At the ωB97M-V/SMD//B3LYP-D4 level, the reaction in water in which H₂O₂, acting with HCl, oxidizes the Si–Ge bond of SiH(OH)₂-GeH₃ (a molecular model of SiGe) (3 further explicit waters, etchant at 1 mol/L, its parts already together, multistep oxidation) (remark: this method missed its lab check) shows a free energy of the pre-reaction complex with respect to the isolated reactants at 25 °C of 18.2 kJ mol⁻¹, a G_rel of the Si–O bond-forming, H-transfer transition state TS1 (25 °C, zero at separated reactants) of 49.1 kJ mol⁻¹, a relative Gibbs energy of intermediate 1 (adduct, 25 °C, separated reactants = 0) of 47.7 kJ mol⁻¹, a relative free energy of the second transition structure (H transfer) at 25 °C, with the sum of the isolated reactants set to zero of 49.8 kJ mol⁻¹, a Gibbs energy ΔG of the 2nd intermediate (addition complex) relative to the infinitely separated reactants at 25 °C of 47.1 kJ mol⁻¹ and a Gibbs energy of the third transition state relative to the separated reactants (Ge-O forming, Si-Ge breaking, O-O breaking and H transfer, 25 °C) of 86.6 kJ mol⁻¹.
At the r2SCAN-D4/SMD//B3LYP-D4 level, the cleavage of the Si–N bond of the silicon nitride cluster model SiF₃-N(SiH₃)₂ by H₃PO₄ in aqueous solution (1 further explicit water, etchant at 1 mol/L, associative path) (remark: this method missed its lab check) shows a free energy of the pre-reaction complex with respect to the isolated reactants at 25 °C of 26.1 kJ mol⁻¹, a Gibbs energy of activation Δ‡G for TS1 measured from the isolated reactants (formation of the Si-O bond, 25 °C) of 29.8 kJ mol⁻¹, a relative Gibbs energy of intermediate 1 (adduct, 25 °C, separated reactants = 0) of 13.4 kJ mol⁻¹, a relative free energy of the second transition structure (H transfer) at 25 °C, with the sum of the isolated reactants set to zero of 32.2 kJ mol⁻¹, a Gibbs energy ΔG of the 2nd intermediate (addition complex) relative to the infinitely separated reactants at 25 °C of 11.9 kJ mol⁻¹ and a ΔG(separated reactants → Si-N cleavage TS3) at 25 °C of 23.1 kJ mol⁻¹.
At the ωB97M-V/C-PCM//B3LYP-D4 level, the aqueous cleavage of the Ti-N bond of Ti(OOH)(OH)2-NHTi(OH)3 (a cluster model of titanium nitride in peroxide) by F⁻ (3 further explicit waters, etchant at 1 mol/L, a path on which the metal first binds the new group) (remark: this method missed its lab check; includes the metal's uptake of water; the metal may hold too few waters; forms with a further bridge, which can be much lower, were left out) shows a free energy of the pre-reaction complex with respect to the isolated reactants at 25 °C of -7.0 kJ mol⁻¹, a Gibbs energy of activation Δ‡G for TS1 measured from the isolated reactants (formation of the Ti-F bond, 25 °C) of 8.6 kJ mol⁻¹, an intermediate free energy referenced to the free reactants (bond not yet broken, entering group other than water bonded to the metal, 25 °C) of -47.1 kJ mol⁻¹, a ΔG_TS2 relative to the free reactants (Ti-N breaking, T = 25 °C) of -27.3 kJ mol⁻¹ and a free energy of the product complex with respect to the isolated reactants at 25 °C of -125.9 kJ mol⁻¹.
At the DLPNO-CCSD(T)/CBS//B3LYP-D4 plus ωB97M-V/SMD solvation level, the aqueous oxidation of the Si-Si bond of SiH(OH)2-SiH3 (a cluster model of silicon) by H2O2 with HCl (3 further explicit waters, etchant at 1 mol/L, its parts already together, multistep oxidation) (remark: this method missed its lab check) shows a free energy of the pre-reaction complex with respect to the isolated reactants at 25 °C of 11.5 kJ mol⁻¹, a free energy of TS1 with respect to the isolated reactants at 25 °C (Si–O formation with 2 H transfers) of 61.2 kJ mol⁻¹, a ΔGIM relative to the sum of the isolated reactants (adduct intermediate, T = 25 °C) of 40.3 kJ mol⁻¹, a second transition-state free energy at 25 °C for silicon–oxygen bond formation with hydrogen transfer and cleavage of the Si–Si and O–O bonds, referenced to infinitely separated reactants of 81.5 kJ mol⁻¹ and a free energy of the product complex with respect to the isolated reactants at 25 °C of -554.1 kJ mol⁻¹.
At the r2SCAN-D4/SMD//B3LYP-D4 level, the Si-Si bond oxidation of Si(OH)₃-Si(SiH₃)(GeH₃)₂ (SiGe cluster model) by HO₂⁻ in aqueous solution (3 further explicit waters, etchant at 1 mol/L, multistep oxidation) (remark: this method missed its lab check) shows a free energy of the pre-reaction complex with respect to the isolated reactants at 25 °C of -24.9 kJ mol⁻¹, a G_rel of the Si–O bond-forming, H-transfer transition state TS1 (25 °C, zero at separated reactants) of 17.9 kJ mol⁻¹, a ΔGIM relative to the sum of the isolated reactants (adduct intermediate, T = 25 °C) of -10.2 kJ mol⁻¹, a second transition-state free energy at 25 °C for silicon–oxygen bond formation with hydrogen transfer and cleavage of the Si–Si and O–O bonds, referenced to infinitely separated reactants of -18.2 kJ mol⁻¹ and a free energy of the product complex with respect to the isolated reactants at 25 °C of -521.9 kJ mol⁻¹.
According to ωB97M-V/C-PCM//B3LYP-D4, the aqueous-phase oxidation of SiH₂-Si at its Si-Si bond (edge site, H-passivated Si10 cluster, (100) model) by H₂O₂ with HF (3 further explicit waters, etchant at 1 mol/L, its parts already together, one-step oxidation) (remark: this method missed its lab check) has a free energy of the pre-reaction complex with respect to the isolated reactants at 25 °C of 32.1 kJ mol⁻¹, a transition-state Gibbs free energy relative to separated reactants, formation of 2 Si-O bonds with Si-Si and O-O cleavage and 4 H transfers at 25 °C of 136.9 kJ mol⁻¹ and a free energy of the product complex with respect to the isolated reactants at 25 °C of -442.6 kJ mol⁻¹.
At the PBE0-D3(BJ)/SMD//B3LYP-D4 level, the aqueous cleavage of the Ge-O bond of Ge(OH)3-OSiH3 (a cluster model of SiGe's oxide) by OH⁻ (no further explicit waters, etchant at 1 mol/L, associative path) (remark: this method missed its lab check; with so few waters the separated reactants lie too high, so the etchant seems too reactive) shows a free energy of the pre-reaction complex with respect to the isolated reactants at 25 °C of -57.0 kJ mol⁻¹, a G_rel of the Ge–O bond-forming, H-transfer transition state TS1 (25 °C, zero at separated reactants) of -12.3 kJ mol⁻¹, a ΔGIM relative to the sum of the isolated reactants (adduct intermediate, T = 25 °C) of -73.3 kJ mol⁻¹, a ΔG_TS2 relative to the free reactants (Ge-O breaking, T = 25 °C) of -41.6 kJ mol⁻¹ and a free energy of the product complex with respect to the isolated reactants at 25 °C of -57.2 kJ mol⁻¹.
According to ωB97M-V/SMD//B3LYP-D4, the aqueous cleavage of the Si-B bond of SiH2(OH)-BH3⁻ (a cluster model of boron-doped silicon) by NH2O⁻ (3 further explicit waters, etchant at 1 mol/L, direct path with no adduct) (remark: this method missed its lab check; continuum solvation is poor at so high a charge) has a free energy of the pre-reaction complex with respect to the isolated reactants at 25 °C of 13.6 kJ mol⁻¹, a G(TS1) − G(separated reactants) for H transfer at 25 °C of 127.7 kJ mol⁻¹, a relative Gibbs energy of the intermediate (bond unbroken, 25 °C, separated reactants = 0) of 66.9 kJ mol⁻¹, a free-energy barrier height of TS2 vs. free reactants (Si–O made, Si–B broken), 25 °C of 72.1 kJ mol⁻¹ and a free energy of the product complex with respect to the isolated reactants at 25 °C of -93.8 kJ mol⁻¹.
According to r2SCAN-D4/SMD//B3LYP-D4, Ga–N bond cleavage in GaCl₂(H₂O)-NHGa(OH)₂(H₂O) (a cluster model of GaN) by HF₂⁻ in aqueous solution (3 further explicit waters, etchant at 1 mol/L, a path on which the metal first binds the new group) (remark: this method missed its lab check; includes the metal's uptake of water; the metal may hold too few waters; forms with a further bridge, which can be much lower, were left out) has a free energy of the pre-reaction complex with respect to the isolated reactants at 25 °C of -14.8 kJ mol⁻¹, a Gibbs energy of activation Δ‡G for TS1 measured from the isolated reactants (formation of the Ga-F bond, 25 °C) of 7.4 kJ mol⁻¹, a relative Gibbs energy of intermediate 1 (bond intact, new group other than H2O on the metal center, 25 °C, separated reactants = 0) of -20.5 kJ mol⁻¹, a Gibbs free energy change from the free reactants to the second transition state (formation of the Ga–F bond and 2 hydrogen transfers) at 25 °C of -5.8 kJ mol⁻¹, a second-intermediate free energy referenced to the free reactants (bond not yet broken, entering group other than water bonded to the metal, 25 °C) of -30.9 kJ mol⁻¹ and a ΔG(separated reactants → Ga-N cleavage TS3) at 25 °C of 25.1 kJ mol⁻¹.
According to ωB97M-V/C-PCM//B3LYP-D4, Si-H bond oxidation of Si(OH)₃-H by H₂O₂/NH₃ in water (3 further explicit waters, etchant at 1 mol/L, its parts already together, multistep oxidation) (remark: this method missed its lab check) has a free energy of the pre-reaction complex with respect to the isolated reactants at 25 °C of 15.6 kJ mol⁻¹, a Gibbs energy of activation Δ‡G for TS1 measured from the isolated reactants (formation of the Si-O bond, 25 °C) of 51.5 kJ mol⁻¹, a ΔGIM relative to the sum of the isolated reactants (adduct intermediate, T = 25 °C) of 33.2 kJ mol⁻¹ and a free energy of the product complex with respect to the isolated reactants at 25 °C of -416.5 kJ mol⁻¹.
According to PBE0-D3(BJ)/SMD//B3LYP-D4, Al-N bond breaking by acid hydrolysis (H₃O⁺, aqueous) in the AlF₂(H₂O)-NHAl(OH)₂(H₂O) cluster model of AlN (3 further explicit waters, etchant at 1 mol/L, hydrolysis) (remark: this method missed its lab check; includes the metal's uptake of water; the metal may hold too few waters; forms with a further bridge, which can be much lower, were left out) has a free energy of the pre-reaction complex with respect to the isolated reactants at 25 °C of -19.3 kJ mol⁻¹, a Gibbs energy of the activated complex for aluminum–nitrogen bond rupture minus that of the isolated reactants at 25 °C of 41.2 kJ mol⁻¹ and a free energy of the product complex with respect to the isolated reactants at 25 °C of -73.2 kJ mol⁻¹.
At the r2SCAN-D4/SMD//B3LYP-D4 level, the aqueous cleavage of the Ge-Ge bond of GeH3-GeH3 (a cluster model of germanium) by HF with H3O⁺ (3 further explicit waters, etchant at 1 mol/L, its parts already together, direct path with no adduct) (remark: this method missed its lab check) shows a free energy of the pre-reaction complex with respect to the isolated reactants at 25 °C of 31.2 kJ mol⁻¹ and a free energy of the product complex with respect to the isolated reactants at 25 °C of 27.6 kJ mol⁻¹.
According to LC-ωPBE-D3(BJ)/SMD//B3LYP-D4, the aqueous cleavage of the Zn-O bond of Zn(OH)(H2O)2-OGa(OH)2(H2O) (a cluster model of an oxide of In, Ga, Zn or Sn, such as IGZO or ITO) by HF with H3O⁺ (3 further explicit waters, etchant at 1 mol/L, its parts already together, a path on which the metal first binds the new group) (remark: this method missed its lab check; includes the metal's uptake of water; the metal may hold too few waters; forms with a further bridge, which can be much lower, were left out) has a free energy of the pre-reaction complex with respect to the isolated reactants at 25 °C of -76.4 kJ mol⁻¹, a Gibbs energy of activation Δ‡G for TS1 measured from the isolated reactants (formation of the Zn-F bond, 25 °C) of -44.6 kJ mol⁻¹ and an intermediate free energy referenced to the free reactants (bond not yet broken, entering group other than water bonded to the metal, 25 °C) of -68.0 kJ mol⁻¹.
At the PBE0-D3(BJ)/SMD//B3LYP-D4 level, Mo-N cleavage by aqueous OH⁻ etchant on surface-oxidized Mo nitride (surface cluster model MoO₂(OH)-NHMoO₂OH) (3 further explicit waters, etchant at 1 mol/L, hydrolysis) (remark: this method missed its lab check; includes the metal's uptake of water; the metal may hold too few waters; forms with a further bridge, which can be much lower, were left out) shows a free energy of the pre-reaction complex with respect to the isolated reactants at 25 °C of -79.1 kJ mol⁻¹, a Gibbs energy of the activated complex for molybdenum–nitrogen bond rupture minus that of the isolated reactants at 25 °C of -73.9 kJ mol⁻¹ and a free energy of the product complex with respect to the isolated reactants at 25 °C of -142.5 kJ mol⁻¹.
At the ωB97M-V/SMD//B3LYP-D4 level, the Si–O bond cleavage of Si(CH₂CH₂CF₃)(CH₃)₂–OSiH₃ by HF together with H₃O⁺ in aqueous solution (cluster model of a silylated oxide or low-k dielectric film) (3 further explicit waters, etchant at 1 mol/L, its parts already together, direct path with no adduct) (remark: this method missed its lab check) shows a free energy of the pre-reaction complex with respect to the isolated reactants at 25 °C of 31.4 kJ mol⁻¹, a G_rel of the TS (Si–F formation + Si–O scission + 3 H transfers, 25 °C, zero at isolated reactants) of 81.7 kJ mol⁻¹ and a free energy of the product complex with respect to the isolated reactants at 25 °C of 13.8 kJ mol⁻¹.
According to LC-ωPBE-D3(BJ)/SMD//B3LYP-D4, the aqueous PAA + HF oxidation of the Ge–Si bond of GeH(SiH₃)(OH)–SiH₃, a SiGe cluster model (3 further explicit waters, etchant at 1 mol/L, its parts already together, multistep oxidation) (remark: this method missed its lab check) has a free energy of the pre-reaction complex with respect to the isolated reactants at 25 °C of 17.1 kJ mol⁻¹, a free energy of TS1 with respect to the isolated reactants at 25 °C (Si–O formation with 3 H transfers) of 65.1 kJ mol⁻¹, a relative Gibbs energy of the intermediate (bond unbroken, 25 °C, separated reactants = 0) of 65.9 kJ mol⁻¹, a Gibbs energy of the second transition state relative to the separated reactants (Ge-O forms, Ge-Si breaks, O-O breaks and 3 H transfers, 25 °C) of 99.4 kJ/mol and a free energy of the product complex with respect to the isolated reactants at 25 °C of -435.0 kJ mol⁻¹.